optB88-vdW//rev-vdW-DF2 gives CO adlayer on the Ru(10-15) surface (supercell area of 1.35 nm²) an average chemisorption or physisorption energy per adsorbate at 0.7 per nm², negative if bound of -2.03 eV, an average chemisorption or physisorption energy per adsorbate at 3.0 per nm², negative if bound of -1.98 eV, an average chemisorption or physisorption energy per adsorbate at 5.9 per nm², negative if bound of -1.98 eV, an average chemisorption or physisorption energy per adsorbate at 8.9 per nm², negative if bound of -1.95 eV, an average chemisorption or physisorption energy per adsorbate at 11.8 per nm², negative if bound of -1.77 eV and an average chemisorption or physisorption energy per adsorbate at 14.8 per nm², negative if bound of -1.49 eV.

rev-vdW-DF2 predicts that a PhEt overlayer on Mo(321) (1.11 nm² cell, PhEt: ethylbenzene) (remark: not checked against measurements) has an average chemisorption or physisorption energy per adsorbate at 0.9 per nm², negative if bound of -2.59 eV, an average chemisorption or physisorption energy per adsorbate at 1.8 per nm², negative if bound of -2.56 eV, an average chemisorption or physisorption energy per adsorbate at 2.7 per nm², negative if bound of -1.93 eV and an average chemisorption or physisorption energy per adsorbate at 3.6 per nm², negative if bound of -1.41 eV.

RPBE//rev-vdW-DF2 predicts that the CH3-covered Si-terminated (10-11) surface of hexagonal MoSi2 (supercell area of 1.07 nm²) (remark: not checked against measurements; the surface itself rearranges; at best metastable in rev-vdW-DF2; may be far too high, as forms that rebuild the surface were set aside) has an average chemisorption or physisorption energy per adsorbate at 13.1 per nm², negative if bound of -0.93 eV.

optB88-vdW//rev-vdW-DF2 predicts that an adlayer of cod on Rh(211) (1.78 nm² cell, cod: 1,5-cyclooctadiene) (remark: not checked against measurements; a forced packing, past saturation) has an average chemisorption or physisorption energy per adsorbate at 3.4 per nm², negative if bound of -1.55 eV.